Computed values

compound & system & method & remark & total energy with respect to the rutile phase [meV per formula unit] \\
\hline
Ca/F co-substituted TiO$_2$ (α-PbO$_2$ type, 8 f.u., 1 Ca replacing Ti and 2 F replacing O) & lowest in energy of the arrangements tried, cell shape and volume relaxed & DFT (PBEsol) & the same calculation in r2SCAN+rVV10 missed its lab check; these methods wrongly put other TiO2 phases below rutile; the α-PbO2-type cell's phonons weren't tested & -23.8 \\
8-formula-unit cell of brookite TiO$_2$ with 1 Te substituted for Ti & at zero stress & r²SCAN+rVV10 & this method missed its lab check; these methods wrongly put other TiO2 phases below rutile; the brookite cell's phonons weren't tested & -18.2 \\